{"compound": "O5Sc2Sr2(010)", "space_group": "C2/m, #12", "system": "6.2 Å thick film", "method": "HISS", "computed lowest direct band-gap energy E_dir [eV]": 4.555}
{"compound": "As3Ga5PSb(010)", "space_group": "Imm2, #44", "system": "4.0 Å thick film", "method": "DFT-PBEsol", "computed lowest direct band-gap energy E_dir [eV]": 0.931}
{"compound": "Br2Pb2S", "space_group": "Cmcm, #63", "system": "isolated sheet, 1L", "method": "rev-vdW-DF2", "computed lowest direct band-gap energy E_dir [eV]": 1.984}
{"compound": "AlGaS2Se(010)", "space_group": "Cm, #8", "system": "5.6 Å thick film", "method": "HISS", "remark": "doubtful: the cells may differ in a second way, such as a distortion that only some of them made, so their differences needn't come from the stated change", "computed lowest direct band-gap energy E_dir [eV]": 3.633}
{"compound": "FFrO2Se(010)", "space_group": "P21/m, #11", "system": "9.9 Å thick film", "method": "hybrid DFT (HSE06)", "computed lowest direct band-gap energy E_dir [eV]": 5.029}
{"compound": "pyrite-type PbO2", "space_group": "Pa-3", "system": "(001) surface, 10.8 Å film", "method": "HLE17", "computed lowest direct band-gap energy E_dir [eV]": 0.283}
{"compound": "LaOH", "space_group": "R-3m", "system": "(11-20) surface, 10.0 Å film", "method": "TASK", "remark": "doubtful", "computed lowest direct band-gap energy E_dir [eV]": 4.134}
{"compound": "InLiSe2", "space_group": "R-3m, #166", "method": "DFT-PBEsol", "computed lowest direct band-gap energy E_dir [eV]": 1.027, "measured": "InLiSe2 (Pna21): band gap 2.83 eV (298 K)"}
{"compound": "Lu2O5Ti", "space_group": "Cmcm, #63", "method": "vdW-DF", "computed lowest direct band-gap energy E_dir [eV]": 3.194}
{"compound": "Al8Mo3", "space_group": "C2/m, #12", "method": "HSEsol", "remark": "doubtful", "computed lowest direct band-gap energy E_dir [eV]": 0.539}
{"compound": "ClCuSeTe", "space_group": "P21/c, #14", "system": "isolated sheet, 3-layer", "method": "HSE06+D3", "computed lowest direct band-gap energy E_dir [eV]": 2.045}
{"compound": "LaYCu2O4", "space_group": "P-3m1", "system": "(11-20) surface, 5.5 Å film", "method": "hybrid DFT (HSE06)", "computed lowest direct band-gap energy E_dir [eV]": 3.091}
{"compound": "BeZnGe2As4", "space_group": "I-4", "system": "(100) surface, 13.8 Å film", "method": "SOGGA", "computed lowest direct band-gap energy E_dir [eV]": 0.862}
{"compound": "Cd2HgTe3", "system": "film, in (010) orientation,, approx. thickness: 14 Å, orientation: {110} (parent cubic basis), substitution: Se for outermost Te", "method": "DFT (LDA)", "computed lowest direct band-gap energy E_dir [eV]": 0.559}
{"compound": "Al2AsIn2P3(11-20)", "space_group": "P3m1, #156", "system": "8.1 Å thick film", "method": "sX-LDA", "computed lowest direct band-gap energy E_dir [eV]": 2.192}
{"compound": "BaGeLi2O4(100)", "space_group": "I-42m, #121", "system": "10.8 Å thick film", "method": "hybrid DFT (HSE06)", "computed lowest direct band-gap energy E_dir [eV]": 4.541}